Calculated properties

We ran HSE06 (relaxed in HSE06) on O at an interstitial site in a-InGaZnO4 (at a site where it rests at charge 0 as a peroxide ion, with O bonded to Ga at 1.86 Å, Ga at 2.25 Å, and O bonded to Zn at 1.92 Å) (remark: a learned potential made the glass; not checked against measurements, and a related check on crystals missed; one site in one model; includes a lasting rearrangement of the glass) and found that its (0/-) acceptor level below the conduction band is 1.25 eV, its (-/2-) double acceptor level below the conduction band is 1.36 eV, its (0/2-) transition level above the valence band is 1.21 eV, its (0/-) acceptor level above the valence band is 1.27 eV and its (-/2-) double acceptor level above the valence band is 1.15 eV.

When gaseous WCl4Br (name: bromotetrachlorotungsten) is calculated with binary-encounter-Bethe (BEB) theory on Hartree-Fock orbitals with an ωB97M-V threshold (remark: not checked against measurements; its ionization threshold is unsure; Hartree-Fock's electronic state may differ from DFT's), the total EI cross section (10 eV) is 0.0856 Å², the total EI cross section (12 eV) is 0.284 Å², the total EI cross section (15 eV) is 2.06 Å², the total EI cross section (20 eV) is 6.86 Å², the total EI cross section (30 eV) is 13.3 Å² and the total EI cross section (50 eV) is 18.3 Å².

When the gas-phase addition pathway from MoOF4 + SiH4 to MoH(SiH3O)F4 is calculated with transition-state theory with Eckart tunneling on r2SCAN-D4//ωB97X-D3(BJ) (remark: not checked against measurements; may be far slower at low pressure), the log10 k at 100 °C (high-pressure limit, k in cm³ molecule⁻¹ s⁻¹) is -30.4, the log10 k at 200 °C (high-pressure limit, k in cm³ molecule⁻¹ s⁻¹) is -26.7, the log10 k at 300 °C (high-pressure limit, k in cm³ molecule⁻¹ s⁻¹) is -24.2 and the log10 k at 400 °C (high-pressure limit, k in cm³ molecule⁻¹ s⁻¹) is -22.5.

When free-standing HfO2(111) (cubic P-43m parent phase, thickness of 5 cation layers) (with 4 H2O taken up on each face per 44 Å² cell) is calculated with r2SCAN+rVV10 (remark: not checked against measurements; the film left that phase as it relaxed, and what it became depends on the search; some molecules are loosely bound and turn easily; sensitive to the arrangement of H), the average bond length of OH bonded to 2 cations on the surface with the higher vacuum level is 2.14 angstrom, the atoms-in-molecules (AIM) charge averaged over OH species bonded to 2 cations on the face with the higher-lying vacuum level is -0.68 e, the mean Bader charge of H2O bound to no cations (at the face with the higher vacuum level) is 0.00 e, the mean bond distance of H2O attached to 1 cation on the side with the higher vacuum level is 2.34 angstrom and the average Bader charge of H2O bonded to 1 cation on the surface with the higher vacuum level is 0.01 e.

When a C atom (in C8H10O2Ru; bonded to 3 C and Ru; one of 2 alike) of the adsorbed product of the step Ru(dmbd)(CO)3 → Ru(dmbd)(CO)2* + CO* (dmbd = 2,3-dimethylbutadiene) on bare Co(0001) surface (coverage 1.19 per nm²) is calculated with r2SCAN on r2SCAN+rVV10 geometries (remark: the product may have lower forms), the ground-state Bader charge of C is -0.11 e.

We ran DFT (PBEsol) on Al_6 on Si(111):CH3, one CH3 per outermost Si atom (lowest form found, unreacted with the surface) (remark: the same calculation in r2SCAN+rVV10 missed its lab check; may include a change of the surface itself) and found that its energy cost of splitting off one atom as an isolated adatom is 3.24 eV.

When the formation of SiH2CH3* and an adsorbed hydrogen atom from SiH3CH3* on silicon-terminated C49-type TiSi2(021) (Miller indices for a < c < b) is calculated with harmonic transition-state theory on optB88-vdW//rev-vdW-DF2 (remark: the same calculation in rev-vdW-DF2 missed its lab check on barriers; DFT didn't follow the whole path), the log10 of the forward rate coefficient in s⁻¹ at 200 °C is 10.6, the log10 of the forward rate coefficient in s⁻¹ at 300 °C is 10.8, the log10 of the forward rate coefficient in s⁻¹ at 400 °C is 10.9, the log10 of the reverse rate constant in s⁻¹ at 300 °C, per site at unit coverages is 2.4 and the log10 of the reactive sticking coefficient at 300 °C is -2.0.

When gaseous O2 (name: oxygen) is calculated with PBE0-D3(BJ)//ωB97X-D3(BJ) (remark: not checked against measurements), the vertical ionisation energy (VIE) is 12.87 eV and the vertical detachment energy of the anion is 0.79 eV.

When the reaction H* + H* → H2(g) (recombinative desorption) at neighbouring atoms of two dimers in one row (Si-H and Si-H) on H-covered Si(001)-2×1, with one As atom just under the site (2.36 nm² cell) is calculated with r2SCAN+rVV10, the TS distance between the two H atoms that become bonded is 0.95 angstrom, the TS bond length of the shorter of the two Si–H bonds that are cleaved is 1.85 angstrom, the TS bond length of the longer of the two Si–H bonds that are cleaved is 1.85 angstrom and the lower bound on the imaginary frequency of the transition state is 616 1/cm.

When HF adsorbed on Ir(211) is calculated with rev-vdW-DF2, the ΔZPE_ads is 0.03 eV, the Bader charge on the adsorbate (net) is -0.05 e, the adsorption-induced work function shift Δφ for a surface area of 1.09 nm² per adsorbate is 0.17 eV and the highest unscaled harmonic adsorbate frequency ω_max is 3446 1/cm.

When the gas-phase reaction ZrCl3I → ZrCl2I + Cl is calculated with PBE0-D3(BJ) (remark: not checked against measurements), the BDE_298 is 472.5 kJ mol⁻¹ and the ΔS(298 K, 1 bar) for the reaction is 142 J/(mol K).

We ran transition-state theory on r2SCAN+rVV10 on the reaction NH3(g) + CH3* → NH2* + CH4(g) (exchange with a surface group; the molecule's H atom bonds to the surface group's C atom, and the rest of the molecule stays on the surface) at a surface Ga atom on otherwise uncovered (10-10) GaN at a lateral lattice strain of +3.0% (a neighbouring N bears H, 1.40 nm² cell) (remark: not checked against measurements) and found that its log rate (base 10, s⁻¹ per free site) with the gas at 1 Torr as the initial state, at 700 °C is 2.3, its log rate (base 10, s⁻¹ per free site) with the gas at 1 Torr as the initial state, at 900 °C is 2.3, its log rate (base 10, s⁻¹ per free site) with the gas at 1 Torr as the initial state, at 1100 °C is 2.4, its log10(k/s⁻¹) from the adsorbed state at 700 °C is 5.8, its log10(k/s⁻¹) from the adsorbed state at 900 °C is 7.2 and its log10(k/s⁻¹) from the adsorbed state at 1100 °C is 8.1.

When a pair of neutral Na and Te atoms in vacuum (lowest electronic state found) is calculated with scalar-relativistic r2SCAN (remark: the basis may hold a barely bound electron too tightly), the relative energy E_rel of the second-lowest vs. the lowest electronic configuration found at 0.2 Å is 0.75 eV and the relative energy E_rel of the second-lowest vs. the lowest electronic configuration found at 0.4 Å is 0.22 eV.

When Mo(C6H6)2 adsorbed on a full inhibitor layer of (dimethylamino)trimethylsilane (bound by SiMe3(NMe2) + H* → SiC3H9* + C2H7N; 2.8 per nm²), less one molecule per cell, on a-SiO2 (4.1 OH/nm²) (1.45 nm² cell, gas at 10 Pa) is calculated with transition-state theory on optB88-vdW//r2SCAN+rVV10 (remark: not checked against measurements; a structure isn't fully relaxed; one patch of a glass that a learned potential made; the slab has a lower form; with estimated vibrations), the base-10 logarithm of the equilibrium fractional coverage of the intact adsorbate at 250 °C, without reactions is -4.4.

We ran r2SCAN+rVV10 on rock salt Al0.83Sc0.17N with Ga on 33.3% of the cation sites (stress-free, one quasi-random Al24Ga16Sc8N48 cell) and found that its effective CN of Ga is 5.9, its d_mean(Ga), bond length is 2.101 angstrom, its effective CN of Sc is 5.9, its d_mean(Sc), bond length is 2.162 angstrom, its effective CN of Al is 5.9 and its d_mean(Al), bond length is 2.054 angstrom.

When interstitial H in amorphous In-Zn oxide (In:Zn = 1:2) (mean over sites, Fermi level at the conduction band minimum, against ½H2) is calculated with HSE06 hybrid DFT (remark: a learned potential made the glass; not checked against measurements), the E_f (q = +1) is -0.98 eV.

When NiHf4P (P4/mcc) (r2SCAN structure) is calculated with HSE06 hybrid DFT, the Fermi velocity averaged over the Fermi surface is 3.94 ×10⁵ m/s.

We ran ωB97M-V//ωB97X-D3(BJ) on gaseous InMe3(py) (name: trimethyl(pyridine)indium) and found that its E(cation, optimized) − E(cation, neutral geometry) is -1.06 eV and its anion energy change on optimisation from the neutral molecule's geometry is -0.33 eV.

When the gas-phase dissociative ionization e⁻ + InH3(C2H4) → InH3⁺ (as loosely held pieces) + C2H4 + 2 e⁻ is calculated with B2GP-PLYP-D3(BJ)//ωB97X-D3(BJ) (remark: not checked against measurements), the thermochemical reaction threshold ΔE(0 K) is 9.83 eV.

When an unsupported (0001) nanosheet of 3 cation layers taken from the wurtzite polymorph of AlN (P6_3mc) (bare, faces named by its polarization as cut) is calculated with HSE06 on r2SCAN+rVV10 geometries (remark: not checked against measurements; the film left that phase as it relaxed, and what it became depends on the search; the k-mesh can miss a band edge), the surface ionization energy at the positive end of the polarization is 6.32 eV, the ionisation potential at the negatively polarised face is 6.32 eV, the depth of the conduction band minimum below the vacuum level of the positive polar face is 1.22 eV, the electron affinity (EA) on the face with negative polarisation charge is 1.22 eV and the computed energy band gap (counting any surface states) is 5.10 eV.

We ran DFT (PBEsol) on randomly placed interstitial O atoms in PtSi (Pnma) (6.0 per 100 lattice sites) (remark: the perfect host distorts too; many defects may have changed form on relaxing) and found that its d_min(O–O) is 3.20 angstrom, its minimum O–Pt nearest-neighbor distance is 2.03 angstrom, its minimum O–Si nearest-neighbor distance is 1.65 angstrom, its d_min(Pt–Pt) is 2.50 angstrom, its minimum Pt–Si nearest-neighbor distance is 2.26 angstrom and its d_min(Si–Si) is 2.52 angstrom.

When gaseous AgCl(N2) (name: chloro(dinitrogen)silver) is calculated with ωB97M-V//ωB97X-D3(BJ), the E(cation, optimized) − E(cation, neutral geometry) is -0.08 eV.

When the gas-phase ion-pair formation e⁻ + ZrCl4(NMe3) → ZrCl4⁻ + NMe3⁺ + e⁻ is calculated with PBE0-D3(BJ)//ωB97X-D3(BJ) (remark: not checked against measurements), the thermochemical reaction threshold ΔE(0 K) is 6.97 eV.

We ran ωB97M-V without VV10//ωB97X-D3(BJ) on gaseous GaMeF (name: fluoro(methyl)gallium) and found that its permanent dipole moment (PDM) is 2.84 D.